Relaxed structures from a DFT study of an adatom of Si on free-standing monolayer MoSi2N4

They can include metastable forms and reference structures, such as a clean host or a free molecule. Learned potentials proposed many of the starting structures, and made any amorphous part.

A slab (Mo36N144Si73, charge +2), relaxed in r2SCAN+rVV10:
253
Lattice="17.3378 0 0 -8.6689 15.015 0 0 0 23" pbc="T T F"
N 1.449 0.837 7.253
N 4.338 0.836 7.274
N 7.225 0.837 7.286
N 10.113 0.837 7.286
N 12.999 0.836 7.274
N 15.889 0.837 7.253
N 0 3.345 7.258
N 2.893 3.34 7.274
N 5.781 3.338 7.287
N 8.669 3.338 7.29
N 11.557 3.338 7.287
N 14.445 3.339 7.274
N -1.446 5.843 7.274
N 1.446 5.843 7.274
N 4.337 5.839 7.286
N 7.225 5.839 7.289
N 10.113 5.839 7.289
N 13.001 5.839 7.286
N -2.89 8.341 7.279
N 0 8.343 7.276
N 2.89 8.341 7.279
N 5.781 8.34 7.286
N 8.669 8.34 7.287
N 11.557 8.34 7.286
N -4.332 10.841 7.274
N -1.444 10.844 7.276
N 1.444 10.844 7.276
N 4.332 10.841 7.274
N 7.223 10.84 7.274
N 10.114 10.84 7.274
N -5.772 13.343 7.258
N -2.886 13.346 7.274
N 0 13.348 7.279
N 2.886 13.346 7.274
N 5.772 13.343 7.258
N 8.669 13.342 7.253
Si 0 1.673 7.72
Si 2.893 1.671 7.745
Si 14.444 1.671 7.745
Si -1.446 4.176 7.746
Si 1.446 4.175 7.746
Si -5.776 11.675 7.746
Si 5.776 11.675 7.746
Si 8.669 11.674 7.745
Si -7.22 14.178 7.72
Si -4.33 14.18 7.746
Si 4.33 14.18 7.746
Si 7.22 14.178 7.72
Si 5.781 1.67 7.766
Si 8.669 1.671 7.769
Si 11.556 1.67 7.766
Si 4.337 4.172 7.766
Si 7.225 4.172 7.771
Si 10.113 4.172 7.772
Si 13.001 4.172 7.766
Si -2.891 6.675 7.761
Si 0 6.676 7.755
Si 2.891 6.675 7.761
Si 5.781 6.672 7.769
Si 8.669 6.672 7.771
Si 11.557 6.672 7.769
Si -4.334 9.174 7.761
Si -1.445 9.176 7.758
Si 1.445 9.176 7.758
Si 4.334 9.174 7.761
Si 7.225 9.173 7.766
Si 10.113 9.173 7.766
Si -2.887 11.677 7.755
Si 0 11.678 7.758
Si 2.887 11.677 7.755
Si -1.443 14.182 7.761
Si 1.443 14.182 7.761
N 0 1.679 9.462
N 2.896 1.672 9.493
N 5.776 1.673 9.51
N 8.669 1.672 9.512
N 11.562 1.673 9.51
N 14.442 1.672 9.493
N -1.449 4.174 9.49
N 1.449 4.174 9.49
N 4.337 4.166 9.51
N 7.224 4.171 9.514
N 10.114 4.171 9.514
N 13.001 4.166 9.51
N -2.892 6.673 9.503
N 0 6.674 9.498
N 2.892 6.673 9.503
N 5.782 6.672 9.512
N 8.669 6.673 9.514
N 11.556 6.672 9.512
N -4.336 9.174 9.503
N -1.446 9.175 9.5
N 1.446 9.175 9.5
N 4.336 9.174 9.503
N 7.229 9.176 9.51
N 10.109 9.176 9.51
N -5.779 11.674 9.49
N -2.889 11.678 9.498
N 0 11.679 9.5
N 2.889 11.678 9.498
N 5.779 11.674 9.49
N 8.669 11.671 9.493
N -7.215 14.176 9.462
N -4.33 14.183 9.49
N -1.444 14.184 9.503
N 1.444 14.184 9.503
N 4.33 14.183 9.49
N 7.215 14.176 9.462
Mo 0 0 10.675
Mo 2.895 0.001 10.721
Mo 5.78 0.001 10.745
Mo 8.669 0.001 10.749
Mo 11.557 0.001 10.745
Mo 14.443 0.001 10.721
Mo -1.448 2.507 10.721
Mo 1.448 2.507 10.721
Mo -2.891 5.006 10.745
Mo 0 5.006 10.736
Mo 2.891 5.006 10.745
Mo -4.335 7.507 10.749
Mo -1.445 7.508 10.743
Mo 1.445 7.507 10.743
Mo 4.335 7.507 10.749
Mo -5.779 10.009 10.745
Mo -2.89 10.01 10.743
Mo 0 10.01 10.743
Mo 2.89 10.01 10.743
Mo 5.779 10.009 10.745
Mo -7.222 12.508 10.721
Mo -4.334 12.512 10.737
Mo -1.445 12.513 10.743
Mo 1.445 12.513 10.743
Mo 4.334 12.512 10.737
Mo 7.222 12.508 10.721
Mo 4.33 2.5 10.758
Mo 7.223 2.503 10.757
Mo 10.115 2.503 10.757
Mo 13.007 2.5 10.758
Mo 5.779 5.004 10.757
Mo 8.669 5.005 10.759
Mo 11.559 5.004 10.757
Mo 7.225 7.508 10.757
Mo 10.113 7.508 10.757
Mo 8.669 10.015 10.759
N 0 1.648 11.925
N -7.242 14.191 11.926
N 7.242 14.191 11.926
N 2.852 1.647 12.014
N 14.486 1.646 12.014
N 5.773 1.664 12
N 8.669 1.667 11.999
N 11.565 1.664 12
N -1.443 4.165 11.981
N 1.443 4.165 11.981
N 4.327 4.168 12
N 7.222 4.17 12.003
N 10.116 4.17 12.003
N 13.01 4.168 12
N -2.888 6.672 11.991
N 0 6.67 11.985
N 2.888 6.672 11.991
N 5.778 6.674 11.999
N 8.669 6.676 12.003
N 11.56 6.674 11.999
N -4.335 9.178 11.991
N -1.445 9.176 11.987
N 1.445 9.176 11.987
N 4.335 9.178 11.991
N 7.223 9.184 12
N 10.115 9.184 12
N -5.784 11.683 11.981
N -2.892 11.68 11.985
N 0 11.679 11.987
N 2.893 11.68 11.985
N 5.784 11.683 11.981
N 8.669 11.722 12.014
N -4.341 14.182 11.981
N -1.447 14.18 11.991
N 1.447 14.18 11.991
N 4.341 14.182 11.981
Si 0 1.727 13.588
Si -7.174 14.151 13.59
Si 7.174 14.151 13.59
Si 2.918 1.685 13.738
Si 5.787 1.671 13.735
Si 8.669 1.669 13.736
Si 11.551 1.671 13.735
Si 14.42 1.685 13.738
Si -1.452 4.186 13.71
Si 1.453 4.186 13.71
Si 4.341 4.176 13.735
Si 7.226 4.172 13.74
Si 10.112 4.172 13.74
Si 12.997 4.176 13.735
Si -2.891 6.677 13.727
Si 0 6.679 13.72
Si 2.891 6.677 13.727
Si 5.78 6.673 13.736
Si 8.669 6.671 13.74
Si 11.558 6.673 13.736
Si -4.332 9.173 13.727
Si -1.444 9.176 13.723
Si 1.444 9.176 13.723
Si 4.332 9.173 13.727
Si 7.223 9.168 13.735
Si 10.115 9.168 13.735
Si 8.669 11.646 13.738
Si -5.77 11.664 13.71
Si -2.885 11.676 13.72
Si 0 11.678 13.723
Si 2.885 11.676 13.72
Si 5.77 11.664 13.71
Si -4.317 14.18 13.71
Si -1.441 14.18 13.727
Si 1.441 14.18 13.727
Si 4.317 14.18 13.71
N 4.326 0.828 14.232
N 7.223 0.832 14.223
N 10.115 0.832 14.223
N 13.012 0.827 14.232
N 0 3.326 14.195
N 2.88 3.333 14.232
N 5.776 3.335 14.228
N 8.669 3.335 14.228
N 11.562 3.335 14.228
N 14.458 3.333 14.232
N -1.443 5.838 14.214
N 1.443 5.838 14.214
N 4.332 5.839 14.223
N 7.223 5.84 14.228
N 10.115 5.84 14.228
N 13.006 5.839 14.223
N -2.888 8.342 14.216
N 0 8.341 14.212
N 2.888 8.342 14.216
N 5.778 8.344 14.223
N 8.669 8.346 14.228
N 11.56 8.344 14.223
N -4.335 10.846 14.214
N -1.445 10.844 14.212
N 1.445 10.844 14.212
N 4.335 10.846 14.214
N 7.222 10.855 14.232
N 10.115 10.855 14.232
N -2.892 13.346 14.214
N 0 13.345 14.216
N 2.892 13.346 14.213
N -5.789 13.352 14.194
N 5.789 13.353 14.194
N 1.358 0.785 14.267
N 15.98 0.785 14.267
N 8.669 13.446 14.267
Si 0.001 0.006 15.747

A slab (Mo36N144Si73, net moment 2 μB), relaxed in r2SCAN+rVV10:
253
Lattice="17.3378 0 0 -8.6689 15.015 0 0 0 23" pbc="T T F"
N 1.445 0.834 6.943
N 4.334 0.835 6.94
N 7.223 0.834 6.937
N 10.114 0.834 6.936
N 13.004 0.835 6.937
N 15.894 0.835 6.94
N 0 3.336 6.94
N 2.89 3.336 6.94
N 5.779 3.337 6.937
N 8.669 3.337 6.935
N 11.559 3.337 6.936
N 14.449 3.337 6.937
N -1.445 5.839 6.937
N 1.445 5.838 6.938
N 4.334 5.839 6.937
N 7.224 5.839 6.935
N 10.114 5.839 6.935
N 13.004 5.839 6.936
N -2.89 8.342 6.936
N 0 8.341 6.936
N 2.89 8.341 6.936
N 5.779 8.342 6.936
N 8.669 8.342 6.935
N 11.559 8.342 6.935
N -4.335 10.845 6.937
N -1.445 10.844 6.936
N 1.445 10.844 6.936
N 4.335 10.844 6.936
N 7.225 10.845 6.937
N 10.114 10.845 6.937
N -5.78 13.347 6.94
N -2.89 13.347 6.938
N 0 13.347 6.936
N 2.89 13.347 6.936
N 5.78 13.347 6.938
N 8.67 13.347 6.94
Si 0 1.669 7.437
Si 2.89 1.669 7.437
Si 5.779 1.669 7.433
Si 8.669 1.669 7.432
Si 11.559 1.669 7.432
Si 14.449 1.669 7.434
Si -1.445 4.171 7.434
Si 1.445 4.171 7.434
Si 4.335 4.171 7.434
Si 7.224 4.171 7.431
Si 10.114 4.171 7.431
Si 13.003 4.171 7.432
Si -2.89 6.673 7.432
Si 0 6.673 7.433
Si 2.89 6.673 7.433
Si 5.779 6.673 7.431
Si 8.669 6.673 7.431
Si 11.559 6.673 7.431
Si -4.334 9.176 7.432
Si -1.445 9.176 7.432
Si 1.445 9.176 7.432
Si 4.335 9.176 7.432
Si 7.224 9.176 7.431
Si 10.114 9.176 7.431
Si -5.78 11.679 7.434
Si -2.89 11.679 7.433
Si 0 11.679 7.432
Si 2.89 11.678 7.432
Si 5.78 11.679 7.432
Si 8.669 11.679 7.433
Si -7.224 14.181 7.437
Si -4.335 14.181 7.434
Si -1.445 14.181 7.433
Si 1.445 14.181 7.432
Si 4.335 14.181 7.433
Si 7.225 14.181 7.435
N 0 1.669 9.173
N 2.889 1.669 9.173
N 5.778 1.669 9.168
N 8.669 1.669 9.166
N 11.559 1.669 9.166
N 14.45 1.669 9.169
N -1.445 4.169 9.169
N 1.445 4.17 9.169
N 4.335 4.169 9.168
N 7.224 4.171 9.166
N 10.114 4.171 9.165
N 13.003 4.171 9.166
N -2.89 6.673 9.166
N 0 6.673 9.167
N 2.89 6.673 9.167
N 5.779 6.673 9.166
N 8.669 6.673 9.165
N 11.559 6.673 9.165
N -4.334 9.176 9.166
N -1.445 9.176 9.166
N 1.445 9.176 9.166
N 4.335 9.176 9.166
N 7.224 9.176 9.166
N 10.114 9.176 9.166
N -5.781 11.679 9.168
N -2.89 11.679 9.167
N 0 11.679 9.166
N 2.89 11.678 9.166
N 5.78 11.679 9.167
N 8.67 11.679 9.168
N -7.224 14.181 9.173
N -4.336 14.182 9.169
N -1.445 14.181 9.167
N 1.445 14.181 9.166
N 4.335 14.181 9.167
N 7.225 14.182 9.169
Mo 0 0 10.416
Mo 2.89 0 10.416
Mo 5.78 0 10.412
Mo 8.669 0 10.411
Mo 11.558 0 10.411
Mo 14.448 0.001 10.412
Mo -1.445 2.503 10.416
Mo 1.445 2.503 10.416
Mo 4.335 2.503 10.416
Mo 7.225 2.503 10.41
Mo 10.114 2.503 10.41
Mo 13.003 2.503 10.411
Mo -2.89 5.005 10.411
Mo 0 5.006 10.412
Mo 2.89 5.006 10.412
Mo 5.78 5.005 10.41
Mo 8.669 5.005 10.41
Mo 11.559 5.005 10.41
Mo -4.334 7.508 10.41
Mo -1.445 7.508 10.411
Mo 1.445 7.508 10.411
Mo 4.335 7.508 10.41
Mo 7.224 7.507 10.41
Mo 10.114 7.507 10.41
Mo -5.779 10.009 10.41
Mo -2.89 10.01 10.411
Mo 0 10.01 10.411
Mo 2.89 10.01 10.411
Mo 5.779 10.01 10.41
Mo 8.669 10.009 10.41
Mo -7.224 12.513 10.415
Mo -4.335 12.512 10.412
Mo -1.445 12.513 10.411
Mo 1.445 12.513 10.411
Mo 4.334 12.513 10.411
Mo 7.224 12.512 10.412
N 0.007 1.665 11.667
N 2.883 1.665 11.667
N 5.782 1.669 11.656
N 8.669 1.669 11.655
N 11.558 1.669 11.655
N 14.445 1.669 11.656
N -1.447 4.173 11.656
N 1.445 4.173 11.656
N 4.337 4.173 11.656
N 7.225 4.171 11.654
N 10.114 4.171 11.654
N 13.003 4.172 11.655
N -2.89 6.674 11.655
N 0 6.674 11.656
N 2.89 6.674 11.656
N 5.78 6.674 11.654
N 8.669 6.673 11.654
N 11.558 6.673 11.654
N -4.334 9.175 11.655
N -1.445 9.176 11.655
N 1.445 9.176 11.655
N 4.335 9.176 11.655
N 7.224 9.175 11.654
N 10.114 9.175 11.654
N -5.778 11.676 11.656
N -2.889 11.678 11.656
N 0 11.678 11.655
N 2.889 11.678 11.655
N 5.779 11.678 11.655
N 8.668 11.676 11.655
N -7.224 14.189 11.666
N -4.333 14.18 11.656
N -1.444 14.181 11.656
N 1.445 14.181 11.655
N 4.334 14.181 11.656
N 7.222 14.18 11.656
Si -0.026 1.685 13.397
Si 2.916 1.684 13.396
Si 5.786 1.669 13.391
Si 8.671 1.669 13.389
Si 11.557 1.669 13.39
Si 14.441 1.67 13.391
Si -1.45 4.177 13.391
Si 1.445 4.177 13.39
Si 4.339 4.177 13.391
Si 7.226 4.172 13.389
Si 10.114 4.171 13.389
Si 13.002 4.172 13.39
Si -2.891 6.675 13.39
Si 0 6.675 13.391
Si 2.89 6.675 13.391
Si 5.78 6.675 13.389
Si 8.669 6.673 13.389
Si 11.558 6.673 13.389
Si -4.334 9.174 13.389
Si -1.445 9.176 13.39
Si 1.445 9.177 13.39
Si 4.334 9.176 13.389
Si 7.223 9.174 13.389
Si 10.114 9.174 13.389
Si -5.776 11.672 13.391
Si -2.888 11.677 13.39
Si 0 11.678 13.39
Si 2.889 11.678 13.39
Si 5.778 11.677 13.39
Si 8.666 11.672 13.391
Si -7.224 14.151 13.395
Si -4.33 14.178 13.391
Si -1.443 14.18 13.391
Si 1.445 14.181 13.39
Si 4.333 14.18 13.391
Si 7.219 14.179 13.39
N 1.444 0.835 13.923
N 4.344 0.832 13.882
N 7.228 0.834 13.886
N 10.114 0.834 13.885
N 13 0.834 13.886
N 15.884 0.833 13.881
N -0.004 3.347 13.881
N 2.892 3.346 13.88
N 5.781 3.338 13.884
N 8.67 3.337 13.884
N 11.558 3.337 13.884
N 14.447 3.338 13.885
N -1.446 5.843 13.886
N 1.445 5.843 13.886
N 4.336 5.843 13.886
N 7.225 5.84 13.884
N 10.114 5.839 13.884
N 13.003 5.84 13.884
N -2.889 8.342 13.885
N 0 8.343 13.885
N 2.889 8.343 13.885
N 5.779 8.342 13.884
N 8.669 8.341 13.884
N 11.559 8.341 13.884
N -4.332 10.842 13.886
N -1.444 10.844 13.885
N 1.445 10.844 13.885
N 4.333 10.844 13.885
N 7.222 10.841 13.885
N 10.114 10.842 13.884
N -5.773 13.34 13.881
N -2.887 13.345 13.886
N 0.001 13.346 13.885
N 2.889 13.346 13.885
N 5.777 13.345 13.885
N 8.663 13.34 13.881
Si 1.444 0.845 16.065

A slab (Mo36N144Si73, charge +1, net moment 1 μB), relaxed in r2SCAN+rVV10:
253
Lattice="17.3378 0 0 -8.6689 15.015 0 0 0 23" pbc="T T F"
N 1.446 0.834 7.029
N 4.335 0.835 7.034
N 7.225 0.835 7.036
N 10.114 0.835 7.036
N 13.003 0.834 7.031
N 15.893 0.834 7.028
N 0.001 3.338 7.029
N 2.891 3.337 7.033
N 5.78 3.337 7.036
N 8.67 3.337 7.036
N 11.558 3.337 7.035
N 14.448 3.337 7.03
N -1.445 5.84 7.031
N 1.446 5.84 7.033
N 4.335 5.839 7.035
N 7.225 5.839 7.036
N 10.114 5.839 7.036
N 13.003 5.839 7.036
N -2.89 8.342 7.034
N 0 8.342 7.033
N 2.89 8.341 7.034
N 5.78 8.341 7.035
N 8.669 8.341 7.036
N 11.558 8.341 7.036
N -4.334 10.844 7.034
N -1.445 10.844 7.033
N 1.445 10.844 7.033
N 4.335 10.844 7.033
N 7.225 10.843 7.033
N 10.114 10.843 7.034
N -5.778 13.346 7.031
N -2.889 13.347 7.034
N 0 13.347 7.034
N 2.889 13.346 7.031
N 5.779 13.346 7.028
N 8.67 13.345 7.029
Si 0.001 1.669 7.511
Si 2.891 1.669 7.519
Si 5.78 1.669 7.524
Si 8.669 1.669 7.525
Si 11.558 1.669 7.522
Si 14.448 1.669 7.514
Si -1.444 4.173 7.515
Si 1.446 4.172 7.519
Si 4.336 4.171 7.523
Si 7.225 4.171 7.525
Si 10.114 4.171 7.525
Si 13.003 4.171 7.522
Si -2.89 6.674 7.521
Si 0.001 6.674 7.521
Si 2.891 6.674 7.522
Si 5.78 6.673 7.524
Si 8.669 6.673 7.525
Si 11.558 6.673 7.525
Si -4.334 9.176 7.523
Si -1.445 9.176 7.522
Si 1.445 9.176 7.522
Si 4.335 9.175 7.522
Si 7.225 9.175 7.523
Si 10.114 9.175 7.524
Si -5.778 11.677 7.521
Si -2.889 11.678 7.522
Si 0 11.678 7.522
Si 2.889 11.678 7.521
Si 5.779 11.677 7.519
Si 8.669 11.677 7.519
Si -7.222 14.18 7.514
Si -4.333 14.181 7.521
Si -1.444 14.181 7.523
Si 1.444 14.181 7.522
Si 4.333 14.18 7.515
Si 7.224 14.179 7.511
N 0.002 1.67 9.251
N 2.89 1.67 9.259
N 5.779 1.67 9.262
N 8.67 1.67 9.263
N 11.561 1.671 9.262
N 14.447 1.669 9.254
N -1.445 4.172 9.254
N 1.447 4.17 9.258
N 4.335 4.17 9.262
N 7.225 4.171 9.263
N 10.115 4.17 9.264
N 13.003 4.168 9.262
N -2.89 6.673 9.26
N 0.001 6.673 9.259
N 2.891 6.673 9.261
N 5.78 6.673 9.262
N 8.67 6.673 9.263
N 11.558 6.672 9.263
N -4.335 9.176 9.261
N -1.445 9.176 9.26
N 1.446 9.176 9.26
N 4.336 9.175 9.261
N 7.225 9.175 9.262
N 10.113 9.175 9.262
N -5.78 11.678 9.259
N -2.89 11.679 9.26
N 0 11.679 9.26
N 2.89 11.678 9.259
N 5.781 11.677 9.258
N 8.667 11.677 9.259
N -7.223 14.18 9.253
N -4.334 14.182 9.259
N -1.445 14.182 9.261
N 1.445 14.182 9.26
N 4.334 14.18 9.254
N 7.224 14.178 9.251
Mo 0.002 -0.001 10.489
Mo 2.89 0.001 10.501
Mo 5.779 0 10.505
Mo 8.669 0 10.505
Mo 11.558 0 10.502
Mo -1.444 2.505 10.491
Mo 1.446 2.504 10.502
Mo 4.335 2.503 10.507
Mo 7.224 2.503 10.507
Mo 10.114 2.503 10.507
Mo 13.004 2.502 10.506
Mo -2.89 5.006 10.502
Mo 0.001 5.006 10.501
Mo 2.891 5.005 10.504
Mo 5.78 5.005 10.507
Mo 8.67 5.005 10.508
Mo 11.559 5.004 10.507
Mo -4.335 7.508 10.505
Mo -1.445 7.508 10.503
Mo 1.446 7.508 10.504
Mo 4.335 7.507 10.505
Mo 7.225 7.507 10.506
Mo 10.114 7.507 10.507
Mo -5.779 10.01 10.505
Mo -2.89 10.01 10.504
Mo 0 10.01 10.503
Mo 2.89 10.01 10.504
Mo 5.78 10.009 10.504
Mo 8.669 10.01 10.506
Mo -7.224 12.512 10.501
Mo -4.335 12.513 10.503
Mo -1.445 12.513 10.504
Mo 1.445 12.512 10.503
Mo 4.334 12.511 10.501
Mo 7.224 12.511 10.501
Mo 5.778 15.013 10.491
N -0.016 1.658 11.739
N 14.472 1.654 11.747
N -1.446 4.168 11.743
N 1.445 4.171 11.748
N -2.889 6.672 11.748
N 0 6.672 11.747
N 2.89 6.673 11.749
N -4.334 9.176 11.749
N -1.445 9.176 11.748
N 1.445 9.176 11.748
N 4.335 9.176 11.749
N -5.781 11.68 11.748
N -2.89 11.679 11.748
N 0 11.679 11.748
N 2.891 11.679 11.747
N 5.779 11.679 11.747
N -7.229 14.184 11.741
N -4.336 14.182 11.748
N -1.445 14.181 11.749
N 1.446 14.181 11.748
N 4.337 14.183 11.743
N 7.225 14.2 11.74
N 2.885 1.665 11.752
N 5.778 1.668 11.751
N 8.67 1.668 11.751
N 11.562 1.666 11.752
N 4.334 4.171 11.751
N 7.225 4.171 11.752
N 10.115 4.17 11.753
N 13.007 4.169 11.753
N 5.78 6.673 11.75
N 8.669 6.673 11.752
N 11.56 6.673 11.751
N 7.224 9.176 11.751
N 10.114 9.177 11.751
N 8.669 11.683 11.752
Si 0.048 1.709 13.437
Si 14.401 1.696 13.445
Si 7.215 14.119 13.438
Si 2.904 1.674 13.485
Si 5.783 1.669 13.486
Si 8.666 1.669 13.486
Si 11.546 1.671 13.485
Si -1.444 4.183 13.471
Si 1.456 4.185 13.48
Si 4.339 4.174 13.486
Si 7.225 4.172 13.487
Si 10.11 4.173 13.487
Si 12.995 4.18 13.485
Si -2.891 6.678 13.482
Si 0.001 6.678 13.482
Si 2.893 6.677 13.484
Si 5.78 6.673 13.486
Si 8.669 6.673 13.487
Si 11.557 6.676 13.486
Si -4.334 9.177 13.484
Si -1.445 9.178 13.483
Si 1.444 9.176 13.483
Si 4.333 9.172 13.484
Si 7.224 9.17 13.485
Si 10.115 9.172 13.485
Si -5.777 11.676 13.482
Si -2.889 11.678 13.483
Si -0.001 11.678 13.483
Si 2.886 11.675 13.482
Si 5.773 11.661 13.48
Si 8.672 11.663 13.484
Si -7.216 14.176 13.465
Si -4.331 14.18 13.482
Si -1.445 14.18 13.484
Si 1.441 14.179 13.482
Si 4.325 14.174 13.47
N 1.437 0.834 13.983
N 4.335 0.833 13.981
N 7.224 0.833 13.979
N 10.113 0.833 13.98
N 13.008 0.833 13.984
N 0.002 3.344 13.971
N 2.89 3.338 13.98
N 5.78 3.336 13.98
N 8.669 3.336 13.98
N 11.56 3.336 13.982
N 14.452 3.334 13.984
N -1.445 5.84 13.976
N 1.445 5.844 13.978
N 4.334 5.84 13.978
N 7.224 5.839 13.98
N 10.115 5.839 13.98
N 13.004 5.841 13.98
N -2.889 8.343 13.976
N -0.001 8.343 13.976
N 2.889 8.342 13.977
N 5.779 8.341 13.978
N 8.669 8.342 13.979
N 11.559 8.342 13.979
N -4.335 10.845 13.976
N -1.445 10.845 13.976
N 1.444 10.845 13.976
N 4.331 10.841 13.978
N 7.223 10.844 13.98
N 10.115 10.844 13.98
N -5.783 13.349 13.975
N -2.891 13.347 13.976
N -0.001 13.346 13.976
N 2.89 13.347 13.976
N 5.774 13.341 13.971
N 8.666 13.352 13.982
N 15.904 0.828 14.058
Si 16.117 0.7 15.972
